Calculated properties

Compound, Case, Theory, Remark, Result
interstitial H in amorphous In-Ga-Zn-O with an In:Ga:Zn atomic ratio of 1:2:1, "realization no. 5 of the 171-atom cell, electron chemical potential at the CBM, atomic reference ½H2", hybrid DFT (HSE06), a learned potential made the glass; not checked against measurements; includes a lasting rearrangement of the glass, ΔEf of OH adjacent to two trapped electrons at its lowest-energy site (q = -1) -0.54 eV
an O vacancy in amorphous In-Ga-Zn oxide (In:Ga:Zn = 4:2:3), "168-atom sample no. 6, Fermi level at the conduction band minimum, against ½O2", hybrid DFT (HSE06), a learned potential made the glass; not checked against measurements; corrected for the glass's own relaxation, "E_form (q = +2, most stable site) 1.95 eV"